Computed values

*CHC + *O → *C2 + *OH on Ru(0001) / harmonic transition-state theory on rev-vdW-DF2 (remark: this method missed its lab check on barriers) / 200 °C forward rate constant per site at unit coverages, log10(k/s⁻¹): -8.1 / 300 °C forward rate constant per site at unit coverages, log10(k/s⁻¹): -4.3 / 400 °C forward rate constant per site at unit coverages, log10(k/s⁻¹): -1.6 / base-10 logarithm of the per-site reverse rate constant in s⁻¹ at 300 °C and unit coverages: 5.8